At the r²SCAN level, a neutral Co-on-Sc antisite defect (CoSc) in SnCuCoSc (F-43m, #216) (32-atom supercell) shows a mean outward displacement of first-shell atoms from the defect site of -0.205 Å and a maximum host-atom displacement of 0.277 Å.
At the HSE06 level, Sb substituting for Ge (site 2 of 2) in SnGe3O8 (C2) (1 in 6) (remark: doubtful: it includes the strain energy of another functional's geometry) shows an energy of substitution of 2.66 eV.
According to r2SCAN+SOC, the (100) surface of BaMgAg (I4/mmm) (11.8 Å film) has a work function Φ of 2.84 eV.
According to PET-OMAD-S (machine-learned potential), the (11-20) facet of Al3CuPt (P3m1, #156) (8.4 Å thick layer) has a surface formation energy of 1.29 J/m2.
According to LDA, the (100) facet of AlInAsSb (Pmmn, #59) (22.5 Å thick layer) has a calculated VBM–CBM gap of 0.00 eV.
At the LDA level, WInTl2O3F3 (R3, #146) (remark: doubtful: the cell and its end members may not have kept one structure) shows a formation energy referenced to the R3 phases of Tl3WO3F3 and In3WO3F3 of 3.075 meV atom⁻¹.
At the TM level, a neutral vacant Mg site (VMg) (14-fold site) in Zn2AgMg5 (Fmmm, #69) (vs. pure elements, 32 atoms/cell) (remark: doubtful: it includes the strain energy of another functional's geometry) shows a defect formation energy of 1.50 eV.
According to HSE06, a Bi-on-Te substitution (BiTe) in CdCu2GeSe3Te (Cm, #8) (1-in-4 replacement) has a calculated widest band gap in the vicinity of the Fermi level of 0.405 eV, a calculated gap between the highest occupied and lowest unoccupied levels of 0.405 eV, a total spin magnetic moment of the cell of 1 Bohr magnetons and a largest atomic spin magnetic moment of 0.220 Bohr magnetons.